Simulation summary

Formula	Symmetry	System	Theory	Remark	Result
tetragonal ClLaTe	P4/nmm	conduction electrons	r2SCAN + spin-orbit coupling	The undoped crystal's own electrons and holes change the coefficient by 10 μV/K or more up to 10¹⁸ per cm³ at 900 K, and the second set's often at heavier doping and lower temperature too. Those values hang on the gap, and on giving electrons and holes the same relaxation time. r2SCAN usually makes a gap too narrow. HSE06 gives these bands a gap of 0.89 eV	thermoelectric power at 900 K and a carrier density of 1e+18 cm⁻³ -317 μV K⁻¹; thermoelectric power at 900 K and a carrier density of 1e+19 cm⁻³ -337 μV K⁻¹; thermoelectric power at 900 K and a carrier density of 1e+20 cm⁻³ -159 μV K⁻¹
monoclinic P14Sr3	P21/c	T = 300 K	r2SCAN meta-GGA	-	median mean free path of heat carriers 5.8 nm; median vg of heat-carrying phonons 1.5 km s⁻¹; median relaxation time τ of the heat carriers 4.1 ps